Ca₃SeS₂ [P3̄m1, No. 164], selenium self-interstitial by r2SCAN with HSE06 band edges → unpaired electrons (charge +2) 0.00, unpaired electrons (charge +1) 1, unpaired electrons (charge 0) 0.00